Simulation summary

r2SCAN meta-GGA run on Sr2BN2Cl (Pnma), (100) surface plane finished: valence band maximum below the vacuum level = 4.22 eV
r2SCAN+U run on V12O29 (C2/m) (remark: the magnetic order is undecided) finished: largest local moment = 0.55 μ_B, magnetization = 0.05 T, magnitude of the spin polarization at the Fermi level = 97 %
r2SCAN meta-GGA run on GeSi3 (P-4m2) finished: formation energy from the elements = 0.01 eV/atom
r2SCAN+U run on juangodoyite Na2Cu(CO3)2 (remark: the magnetic order is undecided) finished: magnetic moment = 0.09 Bohr magnetons per atom
r2SCAN meta-GGA run on YAu3Ga2 (C2/m) finished: formation energy from the elements = -0.58 eV/atom
r2SCAN meta-GGA run on Ta6Si5 (Ibam) finished: compression modulus = 217 GPa
DFT (PBEsol) run on ScNi2Si3 (I4/mmm) finished: compression modulus = 151 GPa
r2SCAN meta-GGA run on V2OsC (P63/mmc) finished: G = 144 GPa, modulus of elasticity = 373 GPa